DFT results

r2SCAN run on Sb2(SO4)3 (antimonous sulfate) (#14) finished: E_hull = 6 meV atom⁻¹, cohesive energy = 4.20 eV/atom, mass density = 3.48 g/cc, formation energy per atom including spin-orbit coupling = -1.372 eV/atom [lab value: formation enthalpy = -574.2 kcal/mol (298 K)]